| crystal | space group | system | theory | average outward relaxation of the first-neighbor shell around the defect [angstrom] | maximum displacement of a host atom from its unrelaxed position [angstrom] |
|---|---|---|---|---|---|
| monoclinic InAlBN3 | No. 8 | neutral B monovacancy (VB) (next to 3 N), 36-atom host supercell | PBEsol | 0.289 | 0.606 |
| rhombohedral MgPtO2 | No. 166 | neutral Pt on the Mg site (PtMg), 28-atom host supercell | PBE | -0.034 | 0.048 |
| cubic PtHg4 | No. 229 | neutral Pt monovacancy (VPt), 25-atom host supercell | PBE | -0.111 | 0.116 |
| ScInO3 | P63/mmc | neutral In vacancy, 30-atom cell | PBE | 1.203 | 1.234 |
| hexagonal Ti3V2Si3 | No. 193 | neutral Ti on the vanadium site (Ti_V), 32-atom host supercell | r2SCAN | 0.035 | 0.042 |
| trigonal Mg2PCl | No. 156 | neutral P monovacancy (VP), 36-atom host supercell | PBE | -0.059 | 0.366 |
| trigonal ZrMoS3Te | No. 156 | neutral Mo on the Zr site (MoZr) (site 2 of 2), 36-atom host supercell | PBE+D3(BJ) | -0.130 | 0.147 |
| monoclinic YSc5N6 | No. 10 | neutral N monovacancy (VN) (site 4 of 4), 24-atom host supercell | r2SCAN | 0.074 | 0.082 |
| β-tritin tetranitride | - | neutral N monovacancy (VN) (site 2 of 2), 28-atom host supercell | PBE | -0.097 | 0.149 |
| InTe | Fm-3m | neutral Te vacancy, 32-atom cell | r2SCAN | -0.273 | 1.395 |
| CuPt-type In0.5Ga0.5P | - | neutral P monovacancy (VP) (next to 3 Ga and 1 In), 28-atom host supercell | r2SCAN | -0.101 | 0.798 |
| trigonal TaSiC2 | No. 156 | neutral Si monovacancy (VSi) (site 1 of 3), 36-atom host supercell | PBE | 0.359 | 0.430 |
| Cu4SbAs | P4mm | neutral Cu vacancy (next to 1 As, 4 Cu and 4 Sb), 24-atom cell | PBEsol | -0.019 | 0.061 |
| WMoS2Se2 | P-6m2 | neutral Mo vacancy, 24-atom cell | PBE+D3(BJ) | 0.016 | 0.046 |
| Sc2InGaO6 | R3 | neutral Ga vacancy, 40-atom cell | PBEsol | 0.237 | 0.326 |
| Al3GaAs4 | P-43m | neutral Al vacancy, 32-atom cell | PBEsol | -0.202 | 0.202 |
| rhombohedral KLiTa2O6 | No. 146 | neutral O monovacancy (VO) (4-fold site), 30-atom host supercell | r2SCAN | 0.104 | 0.880 |
| tetragonal MgCuO2 | No. 141 | neutral Mg monovacancy (VMg), 32-atom host supercell | LDA | 0.176 | 0.420 |
| rhombohedral PbBi2Te4 | No. 160 | neutral Bi on the Pb site (BiPb), 28-atom host supercell | rev-vdW-DF2 | -0.040 | 0.085 |
| monoclinic Fe2CoNiB4 | No. 6 | neutral Co monovacancy (VCo), 32-atom host supercell | PBE | 0.013 | 0.074 |
| rhombohedral ScInAl2O6 | No. 146 | neutral Al on the In site (AlIn), 40-atom host supercell | PBEsol | -0.159 | 0.222 |
| tetragonal In2AlAs3 | No. 119 | neutral As monovacancy (VAs) (next to 2 Al and 2 In), 30-atom host supercell | PBE | -0.057 | 0.583 |
| K2NaCl3 | P-3m1 | neutral Cl vacancy (next to 3 K and 3 Na), under -1.2% of biaxial strain in the (0001) plane ({111} on the underlying cubic axes), 24-atom cell | PBE | 0.026 | 0.055 |
| trigonal Ti2HfCN2 | No. 156 | neutral C monovacancy (VC), 24-atom host supercell | r2SCAN | 0.065 | 0.094 |